## polar orthorhombic (Pca21) HfO2 with Al on 12.5% of the cation sites and compensating vacancies on 3.12% of the O sites, (111) film at -2% biaxial strain, one quasi-random Hf28Al4O62 cell, single domain, axis 1 the long one and 3 along the polarization as counted from fluorite
DFT (PBEsol) results
remark: not checked against measurements; a more distorted form of the stress-free polar phase is lower
elastic modulus C11: 254 GPa
elastic modulus C22: 343 GPa
elastic modulus C33: 327 GPa
elastic modulus C23: 98 GPa
elastic modulus C13: 55 GPa
elastic modulus C12: 95 GPa

## RhSi (space group Pnma, no. 62), (2 0 1) face, outer planes as cut: Rh/Rh/Si/Si at depths of 0.0/0.2/0.3/1.2 Å, axes: 5.6 × 3.1 × 6.4 Å
rev-vdW-DF2 results
remark: not checked against measurements
surface formation energy (at mid-range chemical potentials): 2.68 J m-2
surface formation energy (Si-poor limit): 2.49 J m-2
surface formation energy (Si-rich limit): 2.87 J m-2

## HfO2 (space group Pca21), V migration by the interstitial mechanism, path: the lowest for long-range travel along one line, charge +2
DFT (PBEsol) results
remark: depends on the cell's size; not checked against measurements
migration barrier: 2.78 eV
migration volume (positive if pressure raises the barrier): -3.0 Å^3

## aqueous cleavage of the Si-O bond of SiF-O at a corner of the cage Si4O6, whose other corners bear H (a cluster model of SiO2) by HF2⁻, explicit solvation by 3 further H2O, 1 mol dm⁻³ etchant, by an associative mechanism
LC-ωPBE-D3(BJ)/SMD//B3LYP-D4 results
remark: this method missed its lab check; the change with temperature is unreliable
log10 of the pseudo-first-order Eyring rate constant per bond in s⁻¹ at 80 °C and 1 mol/L etchant: 5.6